Computed values

According to DFT-PBEsol, a neutral missing nitrogen atom (next to 4 Cr, 1 Mo and 1 Ta) in TaMo2CrN2 (space group P4mm, no. 99) (24-atom cell) has an average DOS within approximately ±0.4 eV of the Fermi level of 0.582 states/eV per atom, a spin polarisation in the vicinity of the Fermi level of 24.79 %, a net μ_spin per cell of 7.048 μB and a maximum site-projected spin moment of 1.784 μB.
At the HSEsol level, a neutral S vacancy in Zr4P3S (space group R-3m) (32-atom cell) shows an average DOS within approximately ±0.4 eV of the Fermi level of 0.394 states/eV per atom.
At the HISS level, a neutral missing platinum atom (site 3 of 4) in Pt4SSe6Te (space group Cm, no. 8) (24-atom cell) (remark: doubtful: a missing or small moment may come from starting with too little spin, or none) shows an average DOS within approximately ±0.4 eV of the Fermi level of 0.374 states/eV per atom.
According to SCAN+rVV10, a lanthanum dopant on a scandium site (next to 10 Cu and 8 Ni) in Sc2Ni5Cu5 (space group Pmmm, no. 47) (1 in 4) has an average DOS within approximately ±0.4 eV of the Fermi level of 0.655 states/eV per atom.